Calculations on In substituting for Ge (site 5 of 7) in Ge7C [P3m1] (1 in 28) with LDA yield a density of states N(E) averaged over approximately EF ± 0.4 eV of 0.168 states/eV per atom.
Calculations on the (010) surface of In2GaAl2P5 [Cm] (6.0 Å film) with PBE yield a mean nearest-neighbor separation of 2.400 Å, a film thickness t from the outermost nuclear positions of 4.616 Å and a smallest interatomic separation of 2.335 Å.
Calculations on an aluminum-for-germanium substitution (next to 1 Au, 3 Pt and 6 Zn) in Zn₂AuPtGe₂ [R3m] (1/8 substitution) with PBE (remark: doubtful: it includes the strain energy of another functional's geometry) yield a substitutional energy of -0.67 eV.
With LDA, we obtain for a copper-for-platinum substitution in PtMg₂Si [P6₃/mmc] (1/8 substitution) a density of states N(E) averaged over approximately EF ± 0.4 eV of 0.246 states/eV per atom.